First-principles data

| formula | symmetry | functional | result |
|---|---|---|---|
| Ba3Bi2 | P-3m1 | r2SCAN+rVV10 | 1D u_rms(Ba) at 0 K 0.046 Å; 1D u_rms(Bi) at 0 K 0.039 Å |
| Ba2ScAlTe5 | Cmc2_1, orthorhombic | r2SCAN+rVV10 | 1D u_rms(Ba) at 0 K 0.043 Å; 1D u_rms(Sc) at 0 K 0.051 Å; 1D u_rms(Al) at 0 K 0.056 Å; 1D u_rms(Te) at 0 K 0.042 Å |
| SrIrTeO6 | P-31c | DFT (r2SCAN) | 1D u_rms(Sr) at 0 K 0.041 Å; 1D u_rms(Ir) at 0 K 0.027 Å; 1D u_rms(Te) at 0 K 0.030 Å; 1D u_rms(O) at 0 K 0.056 Å |
| HoAsSe | Pnma | DFT (r2SCAN) | 1D u_rms(Ho) at 0 K 0.033 Å; 1D u_rms(As) at 0 K 0.041 Å; 1D u_rms(Se) at 0 K 0.039 Å |
| BaIr2B2 | I4/mmm, tetragonal | DFT (r2SCAN) | 1D u_rms(Ba) at 0 K 0.039 Å; 1D u_rms(Ir) at 0 K 0.027 Å; 1D u_rms(B) at 0 K 0.059 Å |
| Ca4Te2SeS | P2/m, monoclinic | r2SCAN+rVV10 | 1D u_rms(Ca) at 0 K 0.053 Å; 1D u_rms(Te) at 0 K 0.039 Å; 1D u_rms(Se) at 0 K 0.043 Å; 1D u_rms(S) at 0 K 0.055 Å |
| Cu2NiMn3O8 | R-3m, rhombohedral | r2SCAN+U | 1D u_rms(Cu) at 0 K 0.044 Å; 1D u_rms(Ni) at 0 K 0.038 Å; 1D u_rms(Mn) at 0 K 0.036 Å; 1D u_rms(O) at 0 K 0.053 Å |
| La6NbO12 | R-3 | DFT (r2SCAN) | 1D u_rms(La) at 0 K 0.035 Å; 1D u_rms(Nb) at 0 K 0.034 Å; 1D u_rms(O) at 0 K 0.061 Å |